Calculated properties

When Li4Ba3Bi4 [C2/m] is calculated with GGA-PBEsol, the DOS within ~0.4 eV of EF is 0.188 states/eV per atom.

We ran r²SCAN on neutral Re on the Al site (site 5 of 6) in Re-Al compound Re₄Al₁₁ [#2] (30-atom cell) and found that its DOS within ~0.4 eV of EF is 0.262 states/eV per atom.

When neutral interstitial N in tantalum niobium vanadium nitride Ta₂Nb₂VN₅ [#187] (40-atom cell) is calculated with HSE, the DOS within ~0.4 eV of EF is 0.090 states/eV per atom.

When a Sb-for-W substitution in alpha-tungsten diphosphide (1 in 12) is calculated with r2SCAN-L, the DOS within ~0.4 eV of EF is 0.346 states/eV per atom.

We ran r2SCAN+SOC on ZnInGa3 [P1] and found that its DOS within ~0.4 eV of EF is 0.331 states/eV per atom.

When a neutral Ga interstitial in Ba2In5Ga3 [P-4m2] (30-atom cell) is calculated with WC, the DOS within ~0.4 eV of EF is 0.342 states/eV per atom.

When neutral Si on the Rh site in titanium rhodium silicide Ti₂RhSi₂ [#127] (30-atom cell) is calculated with LDA, the DOS within ~0.4 eV of EF is 0.678 states/eV per atom.

We ran r²SCAN on the strontium niobium aluminum oxide Sr₃NbAl₂O₉ [#164] and found that its DOS within ~0.4 eV of EF is 0.342 states/eV per atom.

We ran GGA-PBEsol on a neutral Cu vacancy in Cu-In compound Cu₂In [#63] (36-atom cell) and found that its DOS within ~0.4 eV of EF is 0.285 states/eV per atom.

When In substituting for Fe in FeIr3 [Pm-3m] (1 in 8) is calculated with GGA-PBEsol (remark: doubtful: differences from other cells or methods may come from unequal k-meshes, smearings or other settings), the DOS within ~0.4 eV of EF is 1.121 states/eV per atom, the spin polarization P close to the Fermi level is 16.47 %, the total magnetization of the cell is 11.7 Bohr magnetons and the largest atomic spin magnetic moment is 2.492 Bohr magnetons.

When a neutral C interstitial in Mg2YAg [F-43m] (32-atom cell) is calculated with HSE12s, the DOS within ~0.4 eV of EF is 0.444 states/eV per atom.

We ran r2SCAN+SOC on the Sr-Au-Ga compound SrAu₂Ga [#194] and found that its DOS within ~0.4 eV of EF is 0.419 states/eV per atom.